First-principles data

Q: What does MACE-MPA-0 (machine-learned potential) give for Mg2HgZnS4 in P3m1?
A: The volume is 23.4 Å³ per atom.

Q: What does DFT (r2SCAN) give for ordered Hf0.5Zr0.5O2 in Cmmm?
A: The volume is 12.6 Å³ per atom.

Q: What does DFT (r2SCAN) give for ZrCo5 in F-43m?
A: The formation energy is -0.13 eV per atom.

Task: estimate the DFT (r2SCAN) result for Ti2Co4IrPt in P4/mmm.
Answer: volume 12.4 Å³ per atom